Calculated properties

We ran r2SCAN meta-GGA on Sc4RhIn3 in P4/mmm and found that its bulk modulus B0 is 82 GPa.